First-principles data

compound & space group & case & theory & remark & result \\
\hline
initially bare Au(100), after adsorbing 11.9 I per nm² & - & 1.34 nm² cell & r2SCAN+rVV10 & a lower structure may exist; a rebuilt layer, which a real surface needn't reach; this method missed its lab check on level shifts & E_vac − EF 5.54 eV; work function change relative to the unmodified surface 0.41 eV \\
Ni2Al3 & P-3m1 & free-standing 1 nm thick (11-20) film, 5 atomic layers & PBEsol on rescaled r2SCAN geometries & this method missed its lab check on elements' work functions & electron work function 4.80 eV \\